Calculated properties

Calculations on monoclinic Al₃As₃BN (Cm, no. 8) (lattice fixed to that of Ga₃BNAs₃) with MS0 yield a calculated VBM–CBM gap of 0.00 eV.
Calculations on tetragonal Be₂CuScTe₄ (I4̄2m, no. 121) with MS2 yield a calculated VBM–CBM gap of 1.25 eV.
With HSE06, we obtain for orthorhombic La₄NiO₈ (Cmmm, no. 65) a calculated VBM–CBM gap of 2.30 eV.
Calculations on triclinic O₇P₄Se (P1̄, no. 2) with Hartree-Fock yield a calculated VBM–CBM gap of 11.39 eV.
Experiment gives unstrained GeSe2 (amorphous) an optical gap of 2.18 eV (298 K, Tauc gap). With DD-r²SCANH, we obtain for tetragonal GeSe₂ (I4̄2d, no. 122) (+2.4% (001) biaxial strain, out-of-plane dimension fixed) a calculated VBM–CBM gap of 3.10 eV.
When unstrained TiAl (phase not stated) is measured, the band gap is 0 eV (metallic, no gap). With HSE03, we obtain for γ-TiAl (P4/mmm) (+4.5% shear strain between [110] and [001]) a calculated VBM–CBM gap of 0.00 eV.
Calculations on orthorhombic C₄H₄I₂ZnN₂ (Imma, no. 74) with rVV10 yield a calculated VBM–CBM gap of 1.43 eV.
Calculations on rhombohedral F₆IrK (R3̄m, no. 166) with PBEsol+SOC yield a calculated VBM–CBM gap of 0.36 eV.